DFT-LDA run on ZnCo4 in I4/m, (110) face, 11.8 Å thick film finished: DOS near E_F (about ±0.2 eV) = 1.353 states/eV per atom, spin polarisation of the electronic states near the Fermi level = -70.46 %, highest spin moment of any atom = 1.772 μB